Calculated properties

InZrN2 (Imma) / r2SCAN / crystallographic density Dx 7.729 g/cm³ / mean distance to the closest neighbouring atom 2.318 Å / lattice constant a 6.520 Å / b lattice parameter 9.274 Å / c-axis lattice parameter 6.654 Å
CuAu-ordered In0.5Ga0.5P (P-4m2), +2.4% (001) biaxial strain / GW (G0W0@PBEsol) / theoretical minimum direct band gap 1.398 eV [measured: unstrained In0.5Ga0.5P (alloy, F-43m): band gap = 1.9 eV (298 K, direct, disordered, lattice-matched to GaAs, spectroscopic ellipsometry)]
Pt2SnSSe5 (P3m1) / LDA / near-Fermi-level density of states (DOS, window half-width ≈ 0.2 eV) 0.133 states/eV per atom
CoPt2Sc (P4/mmm) / HSE06 / theoretical Eg 0.0 eV
AlNa2H5 (P4/mmm) / r²SCAN+SOC / average volume per atom 12 A^3/atom
CoNiAg2 (P-6m2) / EAM (force field) / GH 40.62 GPa / Young's modulus (Voigt–Reuss–Hill average) 110.7 GPa / elastic constant C11 200.9 GPa / elastic constant C12 120.0 GPa / elastic constant C13 92.16 GPa / elastic constant C33 201.4 GPa
HgAu2GeTe2S2 (C2), lattice parameters set to Ag2HgGeTe2S2 values / LDA (remark: doubtful: the gap is so narrow that the bands may be crossed or inverted) / theoretical minimum direct band gap 0.114 eV
ordered ScAs0.5Sb0.5 (R-3m) / PET-OMAD-S (machine-learned potential) (remark: without LO-TO splitting) / highest-frequency Γ mode without LO–TO splitting 244 1/cm